zinc-blende TiN; DFT (LDA) (remark: doubtful: it includes the strain energy of another functional's geometry); relative energy E_rel vs. the WC-type polymorph: 46.23 meV per atom